formula; case; theory; remark; isotropic part of the ⁷⁵As hyperfine interaction [MHz]; ⁷⁵As dipolar hyperfine coupling A_dip (A∥ = A_iso + 2A_dip) [MHz]
zinc-blende GaAs; As_i, charge 0, spin 1/2, about Cs symmetry, nucleus: As with 4 Ga at 2.42 to 2.46 Å, 4.03 Å from the atom with the most spin, mean of 2 alike; DD-PBE0 on HSE06 geometries; the isotropic part lacks core polarization; 33.3; 3.65